Computed values

Task: estimate the PBE result for the H3CO–Si(O)(O)–O–Si–SH dimer on a surface strained by +1%.
Answer: strain and crowding energy 0.36 eV per dimer